{"formula": "GeV2O6", "sg": "P42/mnm", "case": "temperature: 300", "xc": "Boltzmann equation in r²SCAN+U", "remark": "without scattering by spins", "mean lattice thermal conductivity at 300 K by the Boltzmann equation in r2SCAN+U [W/(m K)]": 12.15, "lattice thermal conductivity in r2SCAN+U at 300 K in the worst direction [W/(m K)]": 11.35, "ratio of the lattice thermal conductivity in r2SCAN+U at 300 K in the best direction to that in the worst": 1.21}
{"formula": "Mg2VO3", "sg": "Immm", "case": "temperature: 300", "xc": "Boltzmann equation in r²SCAN+U", "remark": "without scattering by spins", "mean lattice thermal conductivity at 300 K by the Boltzmann equation in r2SCAN+U [W/(m K)]": 34.35, "lattice thermal conductivity in its worst direction at 300 K by the Boltzmann equation in r2SCAN+U [W/(m K)]": 30.76, "ratio of the best direction's lattice thermal conductivity to the worst's at 300 K by the Boltzmann equation in r2SCAN+U": 1.26}
{"formula": "O3-NaVO2", "case": "temperature: 300", "xc": "Boltzmann equation in r²SCAN+U", "remark": "without scattering by spins", "mean lattice thermal conductivity at 300 K by the Boltzmann equation in r2SCAN+U [W/(m K)]": 11.96, "lattice thermal conductivity in its worst direction at 300 K by the Boltzmann equation in r2SCAN+U [W/(m K)]": 7.63, "ratio of the best direction's lattice thermal conductivity to the worst's at 300 K by the Boltzmann equation in r2SCAN+U": 1.86}
{"formula": "LaMoO3 (lanthanum molybdenum oxide)", "sg": "Pnma", "case": "temperature: 300, grain: 50", "xc": "Boltzmann equation in r²SCAN+U", "remark": "without scattering by spins", "mean lattice thermal conductivity at 300 K by the Boltzmann equation in r2SCAN+U [W/(m K)]": 5.23, "lattice thermal conductivity in its worst direction at 300 K by the Boltzmann equation in r2SCAN+U [W/(m K)]": 5.02, "ratio of the best direction's lattice thermal conductivity to the worst's at 300 K by the Boltzmann equation in r2SCAN+U": 1.07, "mean lattice thermal conductivity in r2SCAN+U at 300 K in grains of 50 nm [W/(m K)]": 3.0}